DFT results

[DFT-r2SCAN] ScMg2Pt (Cmcm): interstitial electron count per f.u. = 0.15
[DFT-r2SCAN] ZrTi₄ (I4/m, no. 87): interstitial electron count per f.u. = 0.22